Calculated properties

crystal; system; method; remark; result
polar orthorhombic (Pca21) ZrO2 with Ge on 6.25% of the cation sites; clamped to the polar phase's (001) plane at -3% biaxial strain, in its own lowest orientation, one quasi-random Zr30Ge2O64 cell; HSE06 on r2SCAN+rVV10 geometries; not checked against measurements; calculated band gap (counting any defect levels) 5.43 eV
GaN in the flat-layer P6_3/mmc-type hexagonal structure (planarity imposed), with Zn on 4.17% and Ta on 2.08% of cation sites; fully relaxed, single Ga45Zn2TaN48 SQS; HSE06 on r2SCAN+rVV10 geometries; this method missed its lab check; calculated band gap (counting any defect levels) 2.66 eV
indium-doped wurtzite AlN (33.3% of cation sites); fully relaxed, single Al32In16N48 SQS; DFT (LDA); the same calculation in HSE06 missed its lab check; calculated band gap (counting any defect levels) 2.15 eV
6-layer stack of InSe in AbbA BccB CaaC AbbA BccB CaaC stacking; site letters run upward through the stack, cations lowercase and anions uppercase; DFT (LDA); not checked against measurements; calculated band gap 0.54 eV
monoclinic (P21/c) HfO2 with Al on 6.25% of the cation sites, Y on 6.25% of the cation sites and compensating vacancies on 3.12% of the O sites; stress-free, one quasi-random Hf28Al2Y2O62 cell; DFT-r2SCAN; not checked against measurements; calculated band gap (counting any defect levels) 4.28 eV
layered hexagonal phase of AlN with a lutetium cation fraction of 33.3%, constrained to stay flat; in-plane cell vectors of the wurtzite phase's (0001) plane scaled by +1% biaxial strain, one special quasi-random Al32Lu16N48 cell; HSE06 on r2SCAN+rVV10 geometries; this method missed its lab check; calculated band gap (counting any defect levels) 2.52 eV
layered hexagonal polymorph of ZnO with its layers kept planar; in-plane lattice fixed to that of wurtzite (0001) at 0% biaxial strain; r2SCAN+rVV10; the same calculation in HSE06 missed its lab check; calculated band gap 1.43 eV
layered hexagonal phase of Al0.67Sc0.33N with a gallium cation fraction of 8.33%, constrained to stay flat; in-plane cell vectors of the wurtzite phase's (0001) plane scaled by -2% biaxial strain, one special quasi-random Al28Sc16Ga4N48 cell; HSE06 on r2SCAN+rVV10 geometries; this method missed its lab check; calculated band gap (counting any defect levels) 2.74 eV
Zn,O-codoped wurtzite Al0.75Sc0.25N with 2.08% of the cation sites occupied by Zn and 2.08% of the anion sites by O; fully relaxed, single Al35Sc12ZnN47O SQS; DFT-r2SCAN; the same calculation in HSE06 missed its lab check; calculated band gap (counting any defect levels) 3.78 eV
scandium-doped wurtzite AlN (16.7% of cation sites); film orientation (0001), biaxial strain -3%, one Al40Sc8N48 SQS, switching path: uniform, via layered hexagonal; HSE06 on r2SCAN+rVV10 geometries; -; calculated band gap (at the transition state) 3.37 eV
polar orthorhombic (Pca21) Hf0.5Zr0.5O2 with uncompensated vacancies on 3.12% of the O sites; stress-free, one quasi-random Hf16Zr16O62 cell, lowest unconstrained path found for polarization reversal in 32 formula units; HSE06 on r2SCAN+rVV10 geometries; -; calculated band gap (at the transition state) 2.57 eV
perovskite-type LaScO3; film orientation: (001), biaxial strain: +3%, SG: P21/m; DD-PBE0 on r2SCAN+rVV10 geometries; not checked against measurements; calculated band gap 5.98 eV